DFT results

Task: estimate the DFT (r2SCAN) result for intermetallic LaZnSn (space group P6₃/mmc).
Answer: √⟨u²⟩ per Cartesian component for La at 298 K 0.085 Å, √⟨u²⟩ per Cartesian component for Zn at 298 K 0.108 Å and √⟨u²⟩ per Cartesian component for Sn at 298 K 0.085 Å